First-principles data

formula  symmetry  method  excess enthalpy over a mechanical mixture of Pmc21 RuFeP2 and Pmc21 OsFeP2 [meV/atom]  Hill-averaged Poisson ratio  longitudinal wave speed cL in a polycrystal [km s⁻¹]  S-wave velocity of the polycrystalline material [km s⁻¹]  Debye temperature from elastic constants [K]
OsRuFe2P4  Pm  PBEsol  -2.442  0.277  6.711  3.727  538.2